Simulation summary

With optB86b-vdW, we obtain for SnO (#62) a heat of formation of -1.33 eV atom⁻¹. In the lab, SnO (P4/nmm) shows a formation enthalpy of -68.4 kcal/mol (single crystal, 298 K).

With r2SCAN, we obtain for CaOsSi (P4/nmm) a heat of formation of -0.54 eV atom⁻¹.